Calculated properties

Within DFT (PBE), a (11-20) film of NbN (about 9 Å thick, with Zr for the outermost Nb) is found to have a density of states within about 0.2 eV of the Fermi level of 0.539 states/eV per atom.